{"compound": "Zn3PtO5", "space_group": "Pmma", "method": "DFT-r2SCAN", "volume [Å³ per atom]": 11.3}